Simulation summary

* Mo(110)-(2×1)-O (0.5 ML, threefold hollow sites), MoO2Cl2 adsorbed on a full inhibitor layer of butanethiol (bound by BuSH → C4H9S* + ½ H2; 5.0 per nm²), 1.82 nm² cell: r2SCAN+rVV10 shortest molybdenum–hydrogen distance, from the molecule to an inhibitor 3.08 angstrom, precursor Mo height above the top non-hydrogen atom of the undisturbed layer 0.6 angstrom, adsorbate net charge from Bader analysis -0.40 e
* bare Co(0001), MoO2Cl2 adsorbed on a full inhibitor layer of butylphosphonic acid (bound by BuPO3H2 → PC4H10O3* + ½ H2; 5.4 per nm²), 1.47 nm² cell: r2SCAN+rVV10 shortest molybdenum–hydrogen distance, from the molecule to an inhibitor 3.05 angstrom, precursor Mo height above the top non-hydrogen atom of the undisturbed layer 2.9 angstrom, adsorbate net charge from Bader analysis -0.22 e
* hydroxylated monoclinic HfO2(-111), with 2.3 terminal OH and 2.3 bridging OH per nm², MoO2Cl2 adsorbed on a full inhibitor layer of (dimethylamino)trimethylsilane (bound by SiMe3(NMe2) + H* → SiC3H9* + C2H7N; 3.1 per nm²), 1.31 nm² cell: r2SCAN+rVV10 shortest molybdenum–hydrogen distance, from the molecule to an inhibitor 3.11 angstrom, precursor Mo height above the top non-hydrogen atom of the undisturbed layer 1.5 angstrom, adsorbate net charge from Bader analysis -0.01 e
* amorphous Al2O3 with 7.2 OH per nm², MoO2Cl2 adsorbed on a full inhibitor layer of octylphosphonic acid (bound by OctPO3H2 → OctPO3H2*; 4.5 per nm²), 1.11 nm² cell: r2SCAN+rVV10 (remark: one patch of a glass that a learned potential made; the reference layer relaxed to a lower form; the slab has a lower form) shortest molybdenum–hydrogen distance, from the molecule to an inhibitor 2.96 angstrom, precursor Mo height above the top non-hydrogen atom of the undisturbed layer -0.2 angstrom, adsorbate net charge from Bader analysis -0.02 e